DFT results

interstitial O at the asymmetric 53° grain boundary (12 -10 -2 3)/(-4 -6 10 13) in hcp Ru, site ranked 47 of 161 from the most stable by a learned potential, 0.77 solute atoms per nm² by DFT-PBEsol (remark: not checked against measurements) -> segregation energy from its most stable site in bulk Ru (negative if bound) -1.34 eV